Computed values

orthorhombic rubidium peroxide (Immm); HSE06; calculated min. direct gap: 3.48 eV